At the rev-vdW-DF2 level, an ordered monolayer of the alcohol C8H18O (R-OH → RO* + ½ H2, R = octyl) on clean Ag(111) single-crystal surface (molecules packed at 4.63 per nm², 1 to a cell) (remark: this kind of calculation missed its lab check; such changes were mostly too negative) shows a coating-induced work function change of -0.88 eV.
According to r2SCAN+rVV10 on rev-vdW-DF2 geometries, an ordered monolayer of the carboxylic acid C3H6O2 (R-COOH → RCOO* + ½ H2, R = ethyl) on bare Al(111) (4.84 molecules per nm², 1 per cell) (remark: this kind of calculation missed its lab check; such changes were mostly too negative; a thicker slab binds a little more weakly) has a coating-induced work function change of -1.90 eV.
According to optB88-vdW on rev-vdW-DF2 geometries, an ordered monolayer of the carboxylic acid C7HF5O2 (R-COOH → RCOO* + ½ H2, R = pentafluorophenyl) on clean Rh(111) single-crystal surface (molecules packed at 3.22 per nm², 2 to a cell) (remark: this kind of calculation missed its lab check; such changes were mostly too negative; noisy by about 0.05 eV) has a coating-induced work function change of 0.04 eV.
According to r2SCAN+rVV10 on rev-vdW-DF2 geometries, an ordered monolayer of the thiol C18H38S (R-SH → RS* + ½ H2, R = octadecyl) on bare tetragonal W2N(001), of the β-Mo2N type (molecules packed at 5.46 per nm², 1 to a cell) (remark: this kind of calculation missed its lab check; such changes were mostly too negative) has a coating-induced work function change of -0.78 eV.
According to optB88-vdW on rev-vdW-DF2 geometries, an ordered monolayer of the carboxylic acid C13H26O2 (R-COOH → RCOO* + H*, R = dodecyl, H* on a surface anion) on clean GaN(10-10) surface (molecules packed at 2.43 per nm², 2 to a cell) (remark: this kind of calculation missed its lab check; such changes were mostly too negative) has a Φ_coated − Φ_uncoated (step in E_vac at zero band bending) of -1.06 eV.
According to r2SCAN+rVV10 on rev-vdW-DF2 geometries, an ordered monolayer of the thiol C11H22S (R-SH → RS* + ½ H2, R = undec-10-enyl) on clean Au(111) single-crystal surface (molecules packed at 3.92 per nm², 2 to a cell) (remark: this kind of calculation missed its lab check; without the metal adatoms that real thiolates bind; such changes were mostly too negative; without the herringbone reconstruction) has a coating-induced work function change of -1.12 eV.
According to r2SCAN+rVV10 on rev-vdW-DF2 geometries, an ordered monolayer of the phosphonic acid C18H39O3P (R-PO(OH)2 → RPO3H* + ½ H2, R = octadecyl) on clean Ta-terminated θ-TaN(0001) (molecules packed at 3.36 per nm², 1 to a cell) (remark: this kind of calculation missed its lab check; such changes were mostly too negative; a packing that reacted further is lower, so the layer may not last) has a coating-induced work function change of -3.18 eV.
At the BEEF-vdW on rev-vdW-DF2 geometries level, an ordered monolayer of the amine C10H6F17N (R-NH2 → RNH2*, R = 1H,1H,2H,2H-perfluorodecyl) on bare rutile GeO2(110) (2.8 molecules per nm², 1 per cell) (remark: this kind of calculation missed its lab check; sensitive to the slab's thickness; such changes were mostly too negative) shows a Φ_coated − Φ_uncoated (step in E_vac at zero band bending) of -1.37 eV.
At the rev-vdW-DF2 level, an ordered monolayer of the phosphonic acid C11H25O3P (R-PO(OH)2 → RPO3H* + H*, R = undecyl, H* on a surface anion) on bare rutile SnO2(110) (2.33 molecules per nm², 1 per cell) (remark: this kind of calculation missed its lab check; sensitive to the slab's thickness; such changes were mostly too negative; protons moved, so the layer isn't quite the equation's product) shows a Φ_coated − Φ_uncoated (step in E_vac at zero band bending) of -1.21 eV.
At the rev-vdW-DF2 level, an ordered monolayer of the carboxylic acid C7HF5O2 (R-COOH → RCOO* + ½ H2, R = pentafluorophenyl) on clean Ru(0001) single-crystal surface (molecules packed at 3.97 per nm², 2 to a cell) (remark: this kind of calculation missed its lab check; such changes were mostly too negative) shows a coating-induced work function change of -0.02 eV.
According to rev-vdW-DF2, an ordered monolayer of the carboxylic acid C12H25NO2 (R-COOH → RCOO* + H*, R = 11-aminoundecyl, H* on a surface anion) on bare α-Al2O3(0001) (2.56 molecules per nm², 1 per cell) (remark: this kind of calculation missed its lab check; such changes were mostly too negative) has a Φ_coated − Φ_uncoated (step in E_vac at zero band bending) of -0.88 eV.
According to BEEF-vdW on rev-vdW-DF2 geometries, an ordered monolayer of the phosphonic acid C10H6F17O3P (R-PO(OH)2 → RPO3H* + H*, R = 1H,1H,2H,2H-perfluorodecyl, H* on a surface anion) on bare hexagonal La2O3(0001) (2.99 molecules per nm², 2 per cell) (remark: this kind of calculation missed its lab check; such changes were mostly too negative; protons moved, so the layer isn't quite the equation's product; includes a rearrangement of the surface) has a Φ_coated − Φ_uncoated (step in E_vac at zero band bending) of 1.33 eV.